Calculated properties

SevenNet-l3i5+D3(BJ) (machine-learned potential) run on β-trisilicon tetranitride, neutral N vacancy (site 2 of 2), 42-atom supercell, N-rich conditions finished: E_form = 5.2 eV